rev-vdW-DF2 gives the reaction Ni(Me-amd)2* → Ni(CH3NC(CH3)NCH2)(Me-amd)* + H* on Ni(111) (Me-amd: N,N'-dimethylacetamidinate) (remark: this method puts whole depositions too far uphill) a surface reaction energy ΔE, each adsorbate in its own cell of -0.22 eV.

PBEsol on r2SCAN geometries gives Li on Ta's site in amorphous Ni50Ta50 (mean over sites) (remark: not checked against measurements; a learned potential made the glass; only 2 sites gave a value) a substitutional formation energy referenced to bulk Li and bulk Ta of 0.63 eV.

DFT-PBEsol predicts that layered hexagonal (held flat) Al0.67Sc0.33N with Zn on 4.17% of the cation sites and Si on 4.17% of the cation sites (stress-free, one quasi-random Al28Sc16Si2Zn2N48 cell) (remark: not checked against measurements) has a ΔE relative to wurtzite of 50.3 meV per formula unit.

rev-vdW-DF2 gives the transition state for diffusion of O into the Si/Ti-terminated Ti5Si3(0001) surface (2.1 O atoms/nm², between its most stable site on the surface and that up to 2.15 Å deep) a perpendicular height of oxygen measured from the outermost atoms of the clean surface of -0.11 Å, an O–Ti NN distance of 1.86 Å and a q$_{Bader}$(O) of -1.26 e.

HISS gives Al on the Hf site ($\mathrm{Al_{Hf}}$) in ferroelectric orthorhombic HfO$_2$ (net spin moment: 2 μB for charge +1, 1 μB for charge 0) (remark: the same atoms are lower as another defect; such values missed their lab check) a Franck–Condon shift d$_{FC}$ in charge state +1, from the geometry of charge state 0 of 1.37 eV, a HR factor, q = +1, starting at the q = 0 geometry of 40, an effective vibrational quantum ħΩ at charge +1 along the generalized coordinate Q between charge states +1 and 0 of 29 meV, a Franck–Condon shift d$_{FC}$ in charge state 0, from the geometry of charge state +1 of 1.49 eV, a HR factor, q = 0, starting at the q = +1 geometry of 41 and an effective vibrational quantum ħΩ at charge 0 along the generalized coordinate Q between charge states +1 and 0 of 32 meV.

RPBE//r2SCAN+rVV10 predicts that the reaction NH2(surface) + HCl(g) → Cl(surface) + NH3(g) on β-Si3N4(10-10) with 4.5 NH2 and 4.5 NH per nm², after replacing 4.5 NH2 per nm² by Cl (1.32 nm² cell) (remark: not checked against measurements) has an average reaction energy from zero to this coverage of -0.21 eV and an avg. reaction energy, initial coverage 3.0 nm⁻², final coverage as stated of -0.14 eV.

RPBE//rev-vdW-DF2 predicts that CCCC(CF)O adsorbed on the Al/Cu-terminated (101) surface of θ-CuAl$_2$ (remark: the same calculation in rev-vdW-DF2 missed its lab check; the surface itself rearranges) has a formation energy relative to CH$_4$(g), H$_2$O(g), HF(g) and H$_2$(g) of 11.32 eV.

DFT-HSE06 predicts that interstitial boron near the interface of SiO$_2$ on Si$_3$N$_4$ (1.1 Å into the amorphous Si3N4 from interface 2, bonded to 1 N + 2 O at charge +3, bonded to 1 N + 1 O + 1 Si at charge -1) (remark: one site in one model; includes a wider rearrangement of the stack; its rebonding leaves an atom further out short of a bond; this method missed its lab check) has a trap energy E$_T$ − E$_V$ for the +3/+1 transition, with respect to the a-Si$_3$N$_4$ valence band of 1.20 eV, a trap depth below the conduction band of amorphous Si$_3$N$_4$, +3/+1 transition of 3.25 eV, a trap energy E$_T$ − E$_V$ for the +3/+1 transition, with respect to the a-SiO$_2$ valence band of 3.53 eV and a trap depth below the conduction band of amorphous SiO$_2$, +3/+1 transition of 3.95 eV.

DFT-r2SCAN predicts that O interstitial (O_i) near the interface, o-HfO$_2$(100) on a-SiO$_2$ (0.1 Å into the orthorhombic HfO2 from interface 1, bonded to 4 Hf at charge +1, bonded to 3 Hf at charge -2) (remark: one site in one model; a metastable level in HSE06; its depth differs with its charge; the same calculation in HSE06 missed its lab check) has a defect charge transition energy (-1/-2) above the valence band edge of orthorhombic HfO$_2$ of 1.21 eV.

DFT-r2SCAN gives Ge solute in C1 W2 [P$\bar{3}$1m, #162] (rich limits from the elemental reference phases or the onset of spontaneous vacancy formation, neglecting secondary compound phases) (remark: this method missed its lab check) an equilibrium activation energy for diffusion by the W vacancy mechanism, relative to its most stable site (W-rich limit) of 3.20 eV and an equilibrium activation energy Q for diffusion via W vacancies in the C-rich limit, measured from its lowest-energy site of 3.16 eV.

HSE06 on r2SCAN geometries predicts that an O atom (bonded to 3 In; 2.92 Å from the defect) at interstitial H (charge -1; as a hydroxyl; nearest metals In at 2.7 Å, In at 2.7 Å, In at 2.7 Å, In at 2.8 Å and Ga at 3.1 Å) in amorphous multicomponent oxide with In, Ga and Zn cations in a mole ratio of 3:1:1 (remark: such values missed their lab check; a learned potential made the glass; metals trap two of the electrons, and in HSE06 such forms are almost never as stable as charge +1; includes a lasting rearrangement of the glass) has an electric quadrupole coupling constant C_Q of the O-17 nucleus of 5.00 MHz.

r2SCAN+rVV10//rev-vdW-DF2 predicts that the reaction Ru(MeCp)2* → Ru(cyclo[C(CH2)CHCHCHCH])(MeCp)* + H* on Ru(0001) precovered with 7.5 NH per nm² (cell cross-section 1.59 nm^2) (remark: the same calculation in rev-vdW-DF2 missed its lab check on clean surfaces' barriers; the layer has a lower arrangement that the search missed; it binds differently on the clean surface) has a difference in gas-referenced transition-state energy between the covered and clean surfaces (covered − clean) of 0.87 eV.

DFT-r2SCAN gives an O atom (bonded to 1 In and 2 Ga; 3.58 Å from the defect) at an O vacancy holding two H (charge +2; as one H on metal and a hydroxyl; the missing O was bonded to 3 In and 1 Ga; nearest metals In at 2.0 Å, In at 2.2 Å, Ga at 2.4 Å, In at 2.8 Å and In at 3.8 Å) in amorphous In-Ga oxide (In:Ga = 1:1) (remark: such values missed their lab check; a learned potential made the glass) an electric quadrupole coupling constant C_Q of the O-17 nucleus of 5.00 MHz and an EFG asymmetry parameter η of 0.46.

RPBE//rev-vdW-DF2 gives the reaction Rh(C2H4)2(acac)* → Rh(CH3C(O)CHC(CH2)O)(C2H4)2* + H* on Rh(111) precovered with 7.6 CO per nm² (1.57 nm² cell, acac: acetylacetonate) (remark: any barrier to entering the layer is left out) a transition-state energy relative to the gas-phase reactant of 3.25 eV.

ωB97M-V/C-PCM//B3LYP-D4 gives aqueous etching of the B–O linkage of the cluster BF$_2$-OSi(OH)$_3$, modelling borosilicate glass, by HF$_2$⁻ and NH$_4$⁺ (extra explicit H2O: 3, etchant: 1 mol/L, preassociated, mechanism: associative) (remark: this method missed its lab check; no saddle was found, so a constrained structure stands in for it) a Gibbs free energy of the first transition state (B-F bond formation and H transfer) relative to the separated reactants at 25 °C of 9.2 kJ/mol and a G(TS3, B-O breaking) − ΣG(isolated reactants) at 25 °C of 59.1 kJ/mol.

optB88-vdW//rev-vdW-DF2 predicts that the reaction N(CH$_3$)$_2$* → CH$_3$N* + CH$_3$* on Al-terminated D0₂₃-ZrAl$_3$(110) (remark: the same calculation in rev-vdW-DF2 missed its lab check) has an energy barrier for the surface reaction from the adsorbed initial state of 2.08 eV.

DFT-r2SCAN gives a Zn atom (bonded to 4 O; 3.48 Å from the defect) (the higher in shift of 2 such) at an O vacancy with one H 2.8 Å away (charge -1; as H on metal; the missing O was bonded to 1 Ga and 2 Zn; the metals nearest to the vacant site are Zn at 1.5 Å, Ga at 1.6 Å, Zn at 1.9 Å, Zn at 3.2 Å and Zn at 3.5 Å) in amorphous gallium zinc oxide with an atomic Ga:Zn ratio of 1:5 (remark: not checked against measurements; a learned potential made the glass; metals trap two of the electrons, and in HSE06 such forms are almost never as stable as charge +1; without the cell's charged background, about 0.2 eV higher per unit of positive charge; with the core hole its sign may differ) a ΔE$_B$(Zn 1s, initial state) with respect to the pristine-film Zn average of 0.00 eV and a Zn 1s binding energy shift without final-state effects, relative to the same atom in the absence of the defect of -0.18 eV.

DFT-HSE06 predicts that Zn on the Ga site complexed with Fe on the Ga site ($\mathrm{Zn_{Ga}}$–$\mathrm{Fe_{Ga}}$) in β-Ga$_2$O$_3$ [C2/m, #12] (charge 0, spin 2, on the Ga site with 4 O at a mean 1.84 Å and the Ga site with 6 O at a mean 2.00 Å, about C1 symmetry, nucleus: Fe with 6 O at 1.75 to 2.13 Å, part of the defect and with the most spin) (remark: transition-metal guests' couplings missed their lab check; the orbital term is left out, and may be large) has an isotropic ⁵⁷Fe hyperfine coupling constant A$_{iso}$ of -18.7 MHz and an anisotropic ⁵⁷Fe hyperfine coupling constant b (A∥ = a + 2b) of -3.72 MHz.

DFT-r2SCAN gives S on Si's site next to interstitial H in diamond cubic Si [Fd-3m] (in its lowest form at each charge) a relaxation volume in charge state +1 with the Fermi level at the valence band maximum of 5.4 Å3, a relaxation volume ΔV$_{rel}$ of the +1 charge state, Fermi energy at the conduction band edge of 2.5 Å3, a biaxial strain coefficient of the formation energy ((001) plane, tensile strain positive) in charge state +1, Fermi energy at the valence-band maximum of -41 meV/%, a minimum ∂E$_{form}$/∂ε over orientations, uniaxial tension along [110] with lateral relaxation, charge state +1, Fermi level at E$_v$ of -43 meV/% and a maximum strain derivative of the defect formation energy over orientations, uniaxial tension along [110], charge state +1, Fermi level at the VBM of 4 meV/%.

r2SCAN on r2SCAN+rVV10 geometries gives the reaction Si-O + H2S → Si-SH + H-O of one molecule with one Si-O bond in B- and P-doped silica glass with B:P:Si = 3:2:14 (simulated as Si$_{28}$B$_6$P$_4$O$_{75}$) (one typical bond, r = 1.61 Å, θ(Si–O–Si) = 150°, nearest neighbors of attacked Si: 4 O, of leaving O: 2 Si) (remark: barely checked against measurements; the glass is a bond-switching model; probably about 0.2 eV too low, to judge by coupled cluster on molecules) a reaction barrier measured from the free molecule and the empty glass of 2.54 eV and an activation barrier ΔE‡ referenced to the molecule's most stable precursor state at the bond of 2.56 eV.

ωB97M-V/SMD//B3LYP-D4 with 12 explicit outer waters gives the [WOCl(OH)$_2$(H$_2$O)$_2$]/[WCl(OH)$_4$(H$_2$O)]⁻ half-cell couple (aq) (remark: the method's mean absolute error on like measurements is 0.19 V) a standard reduction potential E° versus the standard hydrogen electrode of -0.91 V.

r2SCAN with semicore states gives an O atom (bonded to 3 In and 1 Zn at 2.00 to 2.42 Å) in amorphous indium zinc oxide with an atomic In:Zn ratio of 5:1 (defect-free quenched configuration #7) (remark: such values missed their lab check; a learned potential made the glass) an electric quadrupole coupling constant C_Q of the O-17 nucleus of -3.47 MHz.

harmonic transition-state theory on rev-vdW-DF2 gives the reaction CH3CH(CH3)OH* → CH3CH(CH3)O* + H* on Mo(110) precovered with 5.3 I per nm² (1.12 nm² cell) (remark: this method missed its lab check on clean surfaces' barriers; may be too fast, as any rise to the separated fragments isn't counted) a log10(k$_f$/s⁻¹) at 200 °C of 9.4, a log10(k$_f$/s⁻¹) at 300 °C of 10.0 and a log10(k$_f$/s⁻¹) at 400 °C of 10.4.

CCSD(T)//ωB97X-D3(BJ) predicts that the gas-phase dissociative ionization e⁻ + CuCp(CO) → CuCp⁺ + CO + 2 e⁻ (remark: not checked against measurements) has a thermodynamic threshold energy at 0 K of 9.72 eV.

HISS predicts that Hf-site Ga near the a-HfO$_2$/a-InGaZnO$_4$ interface (at a depth of 0.6 Å in amorphous HfO$_2$ from interface 2, 8-fold coordinated by O) (remark: one site in one model; involves a charge at which the stack's own anions bond to each other; the same calculation in HSE06 missed its lab check) has a trap energy E$_T$ − E$_V$ for the +1/-1 transition, with respect to the a-InGaZnO$_4$ valence band of 2.04 eV.

DFT-HSE06 gives Y on the Zr site complexed with N on the O site ($\mathrm{Y_{Zr}}$–$\mathrm{N_{O}}$) in zircon-type ZrSiO$_4$ (charge 0, spin 1, about Cs symmetry, nucleus: O with 1 Si at 1.58 Å, 1 Zr at 2.16 Å and 1 Y at 2.38 Å, 2.61 Å from the atom with the most spin) a principal component of A(¹⁷O) with the smallest absolute value of 1.25 MHz, a ¹⁷O A-tensor eigenvalue of intermediate magnitude of -1.50 MHz, a principal component of A(¹⁷O) with the largest absolute value of -8.76 MHz and a core correction A$_{1c}$ to the ¹⁷O Fermi-contact hyperfine coupling of 3.21 MHz.

binary-encounter-Bethe (BEB) theory on G0W0 levels//ωB97X-D3(BJ) predicts that gaseous Al(SiH3)3 (name: tris(silyl)aluminium) (remark: not checked against measurements) has a rate coefficient for ionization by electron impact (Maxwell–Boltzmann distribution, k_BT_e = 2 eV) of 7.4e-16 m³/s, a rate coefficient for ionization by electron impact (Maxwell–Boltzmann distribution, k_BT_e = 3 eV) of 5.6e-15 m³/s, a rate coefficient for ionization by electron impact (Maxwell–Boltzmann distribution, k_BT_e = 5 eV) of 3.4e-14 m³/s and a rate coefficient for ionization by electron impact (Maxwell–Boltzmann distribution, k_BT_e = 10 eV) of 1.6e-13 m³/s.

DD-r2SCAN gives H in an interstitial position complexed with B on the C site ($\mathrm{H_{i}}$–$\mathrm{B_{C}}$) in 4H-SiC (k configuration on the C sublattice, M(q = -1) = 1 μ_B, M(q = -2) = 0 μ_B) (remark: one charge is never the lowest (negative U); the pair isn't bound at some charges; one vibration describes it poorly; such barriers missed their lab check, and real ones can be far lower) a classical barrier to electron trapping by the defect in charge state -1, from configuration-coordinate curves of 0.10 eV.

PBEsol on r2SCAN+rVV10 geometries predicts that a zero-bias junction of FE Hf$_{0.5}$Zr$_{0.5}$O$_2$(001) (Pca2_1) with O-terminated RuO$_2$(100) on both sides (8 cation planes thick, ordered alloy, rutile RuO2 strained to fit the film, abrupt single-domain model, polarization counted from cubic fluorite, with 1/2 O added and 1/2 H added for each outermost cation at its top interface) (remark: not checked against measurements; sensitive to spin; such voltages were far off in lab checks, mostly with the wrong sign) has a built-in voltage V$_{bi}$ (top minus bottom electron barrier, D = 0) of 1.04 V.

r2SCAN+rVV10 predicts that SrZrO$_3$ (perovskite, 8 f.u.) with 1 Al-for-Zr and 1 Nb-for-Zr substitutions (most stable ordering identified (P$\bar{1}$), optimized at zero stress) (remark: not checked against measurements) has an effective number of neighbours coordinating zirconium of 6, a largest Zr displacement magnitude u$_{max}$ from ideal positions of 0.00 Å, an avg. bond distance for Nb of 1.993 Å, a smallest nearest-neighbor distance around Nb of 1.990 Å, an effective number of neighbours coordinating niobium of 6 and a largest Nb displacement magnitude u$_{max}$ from ideal positions of 0.00 Å.

HSE06-D3(BJ)//r2SCAN+rVV10 predicts that a neutral Sb atom on N's site in AlN (0001) surface, H-covered (three in four outer atoms covered by H, A = 1.00 nm²) (remark: r2SCAN+rVV10 missed its lab check; includes a rearrangement of the surface) has a segregation energy from the sixth atomic layer to the fourth atomic layer (negative if favourable) of -0.84 eV.

DFT-r2SCAN predicts that V_O + S near the interface of a-Al$_2$O$_3$ on a-InGa$_3$Zn$_2$O$_8$ (distance from interface 1 into the amorphous Al$_2$O$_3$: 0.7 Å) (remark: one site in one model; a lower state of another sort isn't counted; a lower structure may be missing; the passivant doesn't stay bonded at the defect; includes a wider rearrangement of the stack; an unsure charge correction; not checked against measurements) has an energy gain on capture of a free S atom (positive if bound), Fermi level at the a-InGa$_3$Zn$_2$O$_8$ valence band maximum of 6.10 eV.